L12-ordered Mn<sub>3</sub>Ir was studied in r2SCAN (remark: metallic, and in good metals electrons carry most of the heat), where its bulk over shear modulus equals 1.53, its longitudinal sound speed equals 5.02 km/s, its transverse sound speed equals 2.97 km/s, its mean sound speed equals 3.29 km/s, its Debye temperature equals 407 K and its minimum lattice thermal conductivity equals 1.1 W/(m K).
Within r2SCAN, Ca<sub>2</sub>BN<sub>2</sub>Cl (Pnma, no. 62) is found to have an electron mass (along b) of 0.40 m_e, an electron mass (along a) of 0.47 m_e and an electron mass (along c) of 0.56 m_e.
K<sub>2</sub>PmErTe<sub>4</sub> (P2/m, no. 10) was studied in r2SCAN+rVV10, where its electron density of states mass equals 0.99 m_e, its effective density of conduction states at 300 K equals 2.5e+19 per cm³, its distance to the next conduction band equals 0.03 eV, its hole mass equals 0.52 m_e, its hole density of states mass equals 1.0 m_e and its effective density of valence states at 300 K equals 2.5e+19 per cm³.
Fe<sub>2</sub>Ti<sub>3</sub>W(PO<sub>4</sub>)<sub>6</sub> (P1, no. 1) was studied in r2SCAN+U, where its site moments (W) equals -1.43 μB.
Within r2SCAN, MnInHfS3 (Cmcm) is found to have a log moment slope with log volume of 0.29 and a hydrostatic bulk modulus of 37.6 GPa.
Within r2SCAN+rVV10, NiSnTe4 (P2/m) is found to have a colour CIELAB (L*) of 82, a colour CIELAB (a*) of -1, a colour CIELAB (b*) of 4 and a colour CIELAB (C*) of 4.
CsTlW<sub>2</sub>O<sub>8</sub> (P-3m1, no. 164) was studied in r2SCAN, where its mean Bader basin volume (Cs) equals 36.3 Å³, its mean Bader basin volume (Tl) equals 15.1 Å³, its mean Bader basin volume (W) equals 12.3 Å³ and its mean Bader basin volume (O) equals 19.3 Å³.
Within r2SCAN, Zr<sub>3</sub>PdN (Cmcm, no. 63) is found to have an electrons per atom (filled shells, Zr 4d) of 2.8, a band centre from the Fermi level (filled shells, Zr 4d) of -2.20 eV, an electrons per atom (filled shells, Pd 4d) of 9.1, a band centre from the Fermi level (filled shells, Pd 4d) of -3.82 eV, an electrons per atom (filled shells, N 2p) of 4.1 and a band centre from the Fermi level (filled shells, N 2p) of -4.83 eV.